Calculated properties

r2SCAN with HSE06 band edges predicts that Eu on top of c-BN (110) (remark: this method failed its lab check) has an electron barrier of 2.60 eV and a hole barrier of 3.18 eV. r2SCAN+rVV10 with HSE06 band edges predicts that a cubic BeTe (110)/rhombohedral RbDyO2 (10-11) stack (remark: 4f levels left out) has a valence offset (film less substrate) of 1.76 eV and a conduction offset (film less substrate) of -0.89 eV. a dielectric-dependent hybrid+SOC predicts that a PbZr0.75Ti0.25O3/KTaO3 heterostructure grown on Sr0.5Pb0.5HfO3(001) has a hole barrier from the first layer into the second of 0.819 eV, a computed first layer's gap of 3.223 eV and a computed second layer's gap of 3.545 eV. r2SCAN with HSE06 band edges gives largely disordered Al3Ir on amorphous HfO2 with 7 O/nm² between them (remark: a learned potential made the glass; doubtful) a hole barrier of 4.385 eV. r2SCAN+rVV10 predicts that a cubic Ar (110)/cubic Mg2Ge (110) junction has a work of separation of 0.05 J/m², a shortest distance across of 4.00 Å and an interface dipole of -0.21 eV. r2SCAN+rVV10 gives a cubic Au (111)/cubic La2Hf2O7 (110) junction (remark: this method failed a lab check: work of separation) a work of separation of 0.63 J/m². r2SCAN+rVV10 predicts that an orthorhombic Mg2PN3 (100)/trigonal CaCd2Sb2 (10-11) junction has a work of separation of 0.75 J/m², a shortest distance across of 2.28 Å and an interface dipole of -0.96 eV. r2SCAN meta-GGA gives a-Al2O3 with a crystalline AlHf metal gate (remark: a learned potential made the glass; this method failed its lab check) an effective work function of 3.532 eV. r2SCAN+rVV10 with HSE06 band edges predicts that the MoSi2N4/HfSe3 vdW heterojunction has an electron barrier from the lower sheet into the upper of 1.032 eV. r2SCAN+rVV10 gives a cubic ZrRu (100)/monoclinic TiS3 (001) junction a shortest distance across of 2.46 Å and an interface dipole of -0.75 eV. r2SCAN+rVV10 with HSE06 band edges predicts that Ag(001) on SnO2(100) (rutile structure) has an electron barrier of -0.71 eV. In the lab, Ag on SnO2 shows a Schottky barrier for electrons of 0.65 eV (298 K, photoresponse). r2SCAN+rVV10 with HSE06 band edges predicts that a hexagonal Zn (0001) contact on tetragonal InGaSb2 (100) [zincblende (110)] (remark: this method failed a lab check: a barrier's change between two metals on one substrate) has an electron barrier of -0.01 eV and a hole barrier of 0.12 eV. r2SCAN+rVV10 predicts that a hexagonal Nb4AlC3 (0001)/rhombohedral LaAlO3 (0001) junction has a shortest distance across of 1.77 Å and an interface dipole of 0.77 eV. r2SCAN with HSE06 band edges gives Rh2Si on top of AlN (000-1) (remark: this method failed its lab check) an electron barrier of 2.49 eV and a hole barrier of 3.11 eV. dielectric-dependent PBE0 gives the a-Ta0.9B0.1O2.4/Si interface (remark: a learned potential made the glass; this method failed its lab check) a computed insulator gap of 5.590 eV. HSE06 hybrid DFT gives interfacial Mo_Ti in the C49-TiSi2(010)/Si(001) contact (1.69 x 10^14 cm^-2) (remark: the contact is strongly strained; an idealized interface; the same calculation in r2SCAN failed its lab check) an energy relative to the main interface site (in place of Ti, in the second atomic layer of C49-TiSi2) of 0.00 eV and an energy relative to the main interface site (in place of Ti, in the interior of C49-TiSi2) of 0.88 eV.